Simulation summary

RPBE run on a single Ta adatom on Nb(110) (remark: the same calculation in r2SCAN+rVV10 missed its lab check on metal adatoms) finished: adsorption energy from the free atom (negative if bound) = -5.742 eV